At the r2SCAN meta-GGA level, TaNb3Ti2C6 (C2/m) shows a ΔEf of -0.85 eV atom⁻¹.